Computed values

formula & symmetry & system & functional & remark & result \\
\hline
low-density amorphous InGaZnO4 (5.53 g/cm³) & - & Ga atom (bonded to 4 O at 1.82 to 1.87 Å) (the lower in coupling of 2 such), pristine structure from quench run 8 & r²SCAN & such values missed their lab check; a learned potential made the glass & gallium-71 quadrupolar coupling C_Q -10.3 MHz; η (EFG) 0.88 \\
β-Si3N4(0001) with 6.0 NH2 and 6.0 NH per nm² & - & recoil ejection of NH2 from the surface, kick along the outward normal to the group NH2 as a whole, which has 1 N-Si bond to the surface and whose N lies 0.86 Å below the highest atom, 1.50 nm² cell at 0 K & r2SCAN+rVV10 on r2SCAN geometries & not checked against measurements & unrelaxed removal energy of neutral NH2 (all atoms fixed) 4.91 eV \\
polar orthorhombic ZrO2 with Te substituting for 3.12% of the cations & - & no applied stress, one quasirandom Zr31TeO64 supercell, lowest-energy route found for polarity inversion of 32 f.u., path unconstrained & r2SCAN+rVV10 & - & transition-state volume per cation 34.09 Å3; calculated E_gap (at the transition state) 3.7 eV \\
Cu adatom (single) on Cu(100), top layer Cu_3Ga in composition & - & - & r2SCAN+rVV10 & the added element's arrangement is assumed & ΔE for adatom–surface atom exchange -0.165 eV \\
Si2H6 on hydroxylated rutile SnO2 (110) with 4.7 on-top OH and 4.7 bridging OH groups per nm² & - & coverage 0.78 × 10¹⁴ cm⁻², molecular state & r2SCAN+rVV10 & not checked against measurements; depends on the slab's thickness; at best metastable, as a reacted form is lower in r2SCAN+rVV10 & electronic adsorption energy ΔE_ads, exothermic negative -0.39 eV \\
gaseous SiCpCl3⁺ & - & doublet, cation of: trichloro(cyclopentadienyl)silane & ωB97X-D3(BJ) & - & ∠(Cl–Si–Cp)_max 117 deg \\
reaction MoHCp2* → MoCp2* + H* on Mo(321) & - & - & harmonic transition-state theory on r2SCAN+rVV10//rev-vdW-DF2 & the same calculation in rev-vdW-DF2 missed its lab check on barriers & log10 k_fwd (s⁻¹) at 200 °C 12.5; log10 k_fwd (s⁻¹) at 300 °C 12.5; log10 k_fwd (s⁻¹) at 400 °C 12.6; log10 of the backward rate constant in site⁻¹ s⁻¹ at 300 °C and unit coverages 9.4 \\
CH3CH2CH2CH2* → CH3CH2CHCH2* + H* on Ru(0001) & - & - & r2SCAN+rVV10//rev-vdW-DF2 & the same calculation in rev-vdW-DF2 missed its lab check & forward barrier E_a,fwd, referenced to the adsorbed reactant 0.09 eV \\
isolated neutral Si–Ba atom pair & - & lowest-lying state found, measured from the free-atom dissociation limit & scalar-relativistic LDA & not checked against measurements & interaction potential at an internuclear distance of 0.25 Å 8157.7 eV; interaction potential at an internuclear distance of 0.3 Å 5429.2 eV; interaction potential at an internuclear distance of 0.35 Å 3701.4 eV; interaction potential at an internuclear distance of 0.4 Å 2586.0 eV; interaction potential at an internuclear distance of 0.45 Å 1869.9 eV; interaction potential at an internuclear distance of 0.5 Å 1397.1 eV \\
Ti single atom on defective free-standing 1H-WS2 monolayer with a four-atom vacancy (1 W + 3 neighbouring S) cut from the upper side & - & - & RPBE on r2SCAN+rVV10 geometries & the same calculation in r2SCAN+rVV10 missed its lab check & binding energy at the most stable site, relative to the free atom (positive = bound) 6.74 eV; E_TS − E_free atom for penetration through the sheet -6.69 eV; most favourable site energy, adatom on the perfect sheet taken as zero -5.20 eV; energy difference between the penetration transition state and an adatom on the pristine sheet, positive if the transition state is higher -5.15 eV \\
gas-phase ion-pair formation e⁻ + 2-C4F6 → CF3CCCF2⁺ + F⁻ + e⁻ & - & parent molecule: hexafluoro-2-butyne & CCSD(T)//ωB97X-D3(BJ) & not checked against measurements & 0 K thermochemical threshold energy 10.25 eV \\
phosphosilicate glass with one P to eight Si (modelled as Si32P4O74) & - & over 5 cells of 110 atoms & r2SCAN+rVV10 & the glass is a bond-switching model & calculated median energy gap at the Gamma point, counting tail states 5.77 eV \\
Ni dissolved interstitially in amorphous silicon nitride SiN:H with 20% H & - & defect charge +3, E_F at mid-gap, mean over cells (lowest-energy site in each) & r2SCAN+rVV10 on r2SCAN geometries & not checked against measurements; the glass is a bond-switching model; charge or spin leaves the guest in some cells; the guest binds to a flaw of the glass in some cells & dissolution energy relative to bulk Ni 5.68 eV; incorporation energy relative to an isolated Ni atom 0.83 eV \\
clean Si(001)-(2×1) surface with rebonded SB step edges & - & reaction SiH3CH3(g) → SiH2CH3* + H* (dissociative adsorption) at two neighbouring rebonded atoms at a step's foot (bare Si and bare Si), A = 4.73 nm² per surface cell & transition-state theory on HSE06-D3(BJ)//r2SCAN+rVV10 & r2SCAN+rVV10 missed its lab check on barriers; other bonds change too; the steps were kept buckled, though a level form with spins is lower in some methods & log10[k(400 °C)/s⁻¹], starting from the adsorbed state 10.0; log10[k(600 °C)/s⁻¹], starting from the adsorbed state 10.6; log10[k(800 °C)/s⁻¹], starting from the adsorbed state 10.9; log10[k(1000 °C)/s⁻¹], starting from the adsorbed state 11.2 \\
La-doped polar orthorhombic ZrO2 (Pca2₁) with La on 12.5% of cation sites, compensating vacancies on 3.12% of O sites, and the dopants filling adjacent cation planes normal to b in turn & - & no external stress, supercell composition Zr28La4O62 & DFT-LDA & not checked against measurements & average high-frequency dielectric constant ε_∞ 5.38 \\
zinc-blende Si0.5Ge0.5 & - & B interstitial defect, an ordered alloy, charge 0, spin 1/2, about Cs symmetry, nucleus: Ge with 4 Si at 2.41 to 2.47 Å, 3.47 Å from the atom with the most spin & PBEsol on HSE06 geometries & this charge is never the stable one & spin-up minus spin-down electron count in the atom's Voronoi cell 0.026 electrons \\
GaAs & F-43m & recoiling As atom, bonded to 4 Ga, 144-atom cell at 0 K, kicked about 3° off [100], 52° from pointing at a bonded neighbour, on a line that passes 1.9 Å from the Ga atom 4.3 Å ahead, one trajectory after a recoil of 13.1 eV & r2SCAN molecular dynamics & - & elapsed time t at peak PE 189.6 fs; displacement of the primary knock-on atom from its lattice site at maximum potential energy 4.04 Å; closest approach between any two arsenic atoms in the cell 2.28 Å; minimum As–Ga distance reached in the cell 2.05 Å; closest approach between any two gallium atoms in the cell 2.45 Å \\
Al/Ru-terminated RuAl(110) with one Ru atom 4.2 Å below the surface replaced by Ga & - & - & BEEF-vdW on rescaled rev-vdW-DF2 geometries & the same calculation in rev-vdW-DF2 missed its lab check on pure metals & substitution energy of Ga for Ru (Ga referenced to gas-phase GaH3 minus 3/2 H2, Ru to solid Ru) -0.72 eV \\
Ga-Zn-O in the amorphous phase (Ga:Zn at. ratio 1:5) & - & Zn atom (bonded to 3 O; to 4 O without the defect; 1.70 Å from the defect) at an O vacancy (charge 0; the missing O was bonded to 2 Ga and 1 Zn; nearest metals Ga at 1.4 Å, Ga at 1.6 Å, Zn at 1.7 Å, Zn at 3.3 Å and Zn at 3.4 Å) & r²SCAN & not checked against measurements; a learned potential made the glass; with the core hole its sign may differ & initial-state Zn 1s core-level binding energy shift relative to the Zn average in the defect-free film 0.77 eV; Zn 1s binding energy shift without final-state effects, relative to the same atom in the absence of the defect 0.92 eV \\
the reaction HCl* + O* → OH* + Cl* on Ni/Si-terminated NiSi(111) & - & - & harmonic transition-state theory on r2SCAN+rVV10//rev-vdW-DF2 & the same calculation in rev-vdW-DF2 missed its lab check on barriers & log10 of the forward rate coefficient in s⁻¹ per surface site at 200 °C, for unit coverages of the reactants 11.6; log10 of the forward rate coefficient in s⁻¹ per surface site at 300 °C, for unit coverages of the reactants 11.5; log10 of the forward rate coefficient in s⁻¹ per surface site at 400 °C, for unit coverages of the reactants 11.5; log10 of the backward rate constant in site⁻¹ s⁻¹ at 300 °C and unit coverages -1.2 \\
gaseous InMe(OtBu) & - & name: (tert-butoxo)(methyl)indium & ωB97M-V//ωB97X-D3(BJ) & not checked against measurements & vertical ionisation energy (VIE) 7.31 eV; adiabatic ionization energy 6.30 eV; vertical EA 1.35 eV; AEA 1.77 eV; E(neutral) − E(anion) at the anion's equilibrium geometry 1.97 eV \\
electron-impact ion-pair formation of Ni⁺ and Cl⁻ from gas-phase NiCl & - & - & CCSD(T)//ωB97X-D3(BJ) & not checked against measurements & 0 K thermochemical threshold energy 7.86 eV \\
disordered RuO2 layer on Ru(0001), with 3.8 OH per nm² (a model of ruthenium's native oxide) versus amorphous SiO2 with 4.1 OH per nm² & - & initial uptake of tricarbonyl(trimethylenemethane)ruthenium with no inhibitor, under 10 Pa of precursor & transition-state theory on rev-vdW-DF2//r2SCAN+rVV10 (no better than guessing on published processes) & this method missed its lab check on sticking probabilities; first steps on ideal surfaces, not a film's selectivity; one patch of a glass that a learned potential made; the reference surface relaxed to a lower form; the slab has a lower form; this approach missed its lab check on selectivity; uptake on oxidised Ru may be too low & log₁₀ of the uptake-rate ratio of oxidized Ru to SiO2 at 150 °C 1.5 \\
•N≡Ga3 center near the interface of Al2O3 on GaN(0001) & - & 1.1 Å into the GaN from interface 2, the N face, (000-1), of GaN against Al2O3, total charge 0, reaction: among the atoms of N• + H2, a step that breaks N-H and forms N-H & HISS & one path at one site in one model; a more direct path may be much lower; the dangling bond's spin starts on another atom; not checked against measurements & transition-state energy relative to the isolated neutral dangling bond and gas-phase H2 0.80 eV \\
gas-phase ion-pair formation e⁻ + SiH2(OMe) → SiH(OMe)⁺ + H⁻ + e⁻ & - & - & B2GP-PLYP-D3(BJ)//ωB97X-D3(BJ) & not checked against measurements & 0 K thermochemical threshold energy 10.08 eV \\
Mn(OAc) + OAc dissociation channel of the isolated Mn(OAc)2 molecule & - & - & r2SCAN-D4//ωB97X-D3(BJ) & not checked against measurements & BDE at 0 K 4.44 eV \\
tetragonal HfO2 (P42/nmc) doped with nitrogen on 9.38% of the anion sites, charge-balanced by oxygen vacancies on 4.69% of the O sites & - & no external stress, supercell composition Hf32O55N6 & HSE & not checked against measurements; the tetragonal cell is distorted, and is tetragonal only on average & shortest axis of the pseudocubic unit cell 5.073 Å; intermediate edge length of the pseudocubic cell 5.076 Å; length of the longest pseudocubic cell edge 5.136 Å \\
amorphous HfO2 with 6.7 OH per 100 Å² of surface & - & reaction [CHO2]* + HfCl4 → Cl* + [CHO2]HfCl3* at a full inhibitor layer of HCOOH (bound by HCOOH + OH* → CHO2* + H2O; 6.7 per nm²), less one molecule per cell,, A = 1.19 nm² per cell & r2SCAN+rVV10 & not checked against measurements; from a constrained structure, not a true saddle; one patch of a glass that a learned potential made & transition-state energy relative to the separated reactants -1.02 eV; transition-state energy relative to the adsorbed state 0.30 eV \\
stack of Si3N4 on the polar faces of Al0.25Ga0.75N & - & Al0.25Ga0.75N–Si3N4 interface 2, at the nitrogen face (000-1) of Al0.25Ga0.75N & HISS & one small model of the interface; the same calculation in HSE06 missed its lab check & valence band edge of Al0.25Ga0.75N relative to that of amorphous Si3N4 -0.45 eV; conduction band offset, E_C(a-Si3N4) − E_C(Al0.25Ga0.75N) 1.12 eV \\
BaF2 (111) & - & reaction Ba* + F* + Sn(acac)2(g) → Ba(acac)* + SnF(acac)(g) at a top Ba atom (originally bonded to 7 F), surface area of 1.48 nm² per cell & RPBE//r2SCAN+rVV10 & not checked against measurements & ΔE of ligand uptake 0.47 eV \\
near-interface regular Al–O bond, a-Al2O3 on a-InGa3Zn2O8 & - & 0.1 Å into the amorphous InGa3Zn2O8 from interface 1, total charge 0, reaction: among the atoms of Al-O + H2, a step that breaks In-O and H-H and forms In-H, Zn-O and O-H & RPBE & one path at one site in one model; not checked against measurements & reaction energy, ΔE 0.92 eV \\
the reaction Ti(N(CH3)2)2Cl* + Al(CH3)3Cl* → Ti(N(CH3)2)2(CH3)Cl* + Al(CH3)2Cl* on Al-terminated Al3Ti(110) & - & - & rev-vdW-DF2 & this method missed its lab check & activation barrier from reactants adsorbed at infinite separation 1.19 eV \\